TiFe [Pm-3m] was studied in the RPA on formation and cohesion (on r2SCAN's orbitals), where its RPA cohesive energy equals 4.76 eV/atom. tetragonal Mn₈Cu₃Ga₅ [No. 123] was studied in DFT-r2SCAN, where its modulus of rigidity equals 62 GPa and its Young's modulus equals 154 GPa. Within DFT-r2SCAN, tetragonal CrAl₂ [No. 139] is found to have a formation energy per atom of -0.13 eV/atom. Within DFT-r2SCAN, half-Heusler YAuSn [No. 216] is found to have a modulus of rigidity of 46 GPa and a Young's modulus of 117 GPa. Within DFT-r2SCAN, Sc2Hf2Fe5Co3 [P-6m2] is found to have a largest site-resolved magnetic moment of 2.67 Bohr magnetons, a volume magnetization μ_0M of 0.88 T, a magnitude of the spin polarisation P at the Fermi energy of 50 % and an energy by which FM order is favored over the best competing order of 89 meV per magnetic atom. rhombohedral YCuAlP [No. 160] was studied in r2SCAN+rVV10, where its total magnetic moment per atom equals 0.00 μB/atom. MgCN2 [Pnnm] was studied in derived from the RPA on the volume (on r2SCAN's orbitals), where its mass density ρ within the random phase approximation (RPA) equals 2.56 g/cc. triclinic Ba₂CuTaTe₅ [No. 2] was studied in DFT-r2SCAN, where its formation energy per atom equals -1.03 eV/atom.